DFT results

Q: What does DFT (r2SCAN) give for Y₂AsO [R3̄m, rhombohedral]?
A: The DOS at the Fermi level is 0.36 per eV per atom.

Task: estimate the r²SCAN+rVV10 result for C₇H₁₁NO₅ [P1̄, triclinic].
Answer: m_e* 8.50 m_0

Q: What does DFT (r2SCAN) give for Li₂GeAs₂ [P2₁/c, monoclinic]?
A: The ΔE(VB1–VB2) is 0.00 eV.

Q: What does DFT (r2SCAN) give for AgIr₂Y₅ [I4/mcm, tetragonal]?
A: The average Y Bader charge is 1.44 e, the average Ir Bader charge is -2.59 e and the average Ag Bader charge is -2.02 e.

Q: What does DFT (r2SCAN) give for Ir₂Ba₅O₉ [P321, trigonal]?
A: The m_e* is 6.00 m_0.

Q: What does DFT (r2SCAN) give for GaAu₂La₂ [P4/mbm, tetragonal]?
A: The width of the hyperbolic frequency range is 0.00 eV and the average interband dielectric loss factor ε″ over the 800–2500 nm band is 39.

Q: What does DFT (r2SCAN) give for CuZrMg₁₄ [Amm2, orthorhombic]?
A: The real permittivity ε′ at 633 nm is -25 and the imaginary permittivity ε″ at 633 nm is 20.

Task: estimate the DFT (r2SCAN) result for Al₄GaAu₃Ba₂ [P4̄m2, tetragonal].
Answer: σ_abs/V for a small spherical nanoparticle in water at λ = 400–700 nm 22 μm²/μm³ and σ_abs/V for a small spherical nanoparticle in water at λ = 700–1350 nm 5.1 μm²/μm³

Q: What does r²SCAN+rVV10 give for BiZnBaF [P4/nmm, tetragonal]?
A: The average Ba Bader charge is 1.53 e, the average Zn Bader charge is 0.29 e, the average Bi Bader charge is -0.95 e and the average F Bader charge is -0.87 e.

Q: What does DFT (r2SCAN) give for Al₃Ga₂Zn₂ [P1̄, triclinic]?
A: The main component V_zz of the EFG tensor at Zn is 1.68 ×10²¹ V/m², the asymmetry parameter of the electric field gradient at Zn is 0.07, the unsigned quadrupole coupling constant (QCC) of Zn is 4.96 MHz, the highest ν_NQR(Zn) is 1.49 MHz, the main component V_zz of the EFG tensor at Ga is -1.45 ×10²¹ V/m² and the asymmetry parameter of the electric field gradient at Ga is 0.95.

Task: estimate the r²SCAN shifted to the HSE06 gap result for gallium albite (GaNaSi₃O₈).
Answer: refractive index at 589 nm in a direction 23° from the a axis 1.55, n (λ = 589 nm, E at 59° to b) 1.55 and n (λ = 589 nm, E at 33° to b) 1.56

Task: estimate the DFT (r2SCAN) result for Zn₂RuMgY₄ [R3̄m, rhombohedral].
Answer: Im ε_inter at ħω = 0.5 eV 69, Im ε_inter at ħω = 0.75 eV 45, Im ε_inter at ħω = 1 eV 20, Im ε_inter at ħω = 1.25 eV 16, Im ε_inter at ħω = 1.5 eV 17 and Im ε_inter at ħω = 2 eV 17

Task: estimate the DFT (r2SCAN) result for Y₂SrS₄ [Pnma, orthorhombic].
Answer: hole mass along the a-axis 0.51 m_0, c-axis hole effective mass 1.6 m_0 and m*_h,b 2.6 m_0

Q: What does DFT (r2SCAN) give for ZnZrY [P4/nmm, tetragonal]?
A: The magnetization M is 0.0 μ_B/atom.

Task: estimate the DFT (r2SCAN) result for RuUH₆ [R3̄m, rhombohedral].
Answer: effective valence band density of states (300 K) 3e+20 cm^-3, separation of the two highest valence bands in the VBM spin channel 0.12 eV and magnitude of the VBM offset between spin channels 0.93 eV

Q: What does hybrid DFT (HSE06) give for Rb2KPb2F7 [C2/m]?
A: The theoretical bandgap energy is 4.9 eV.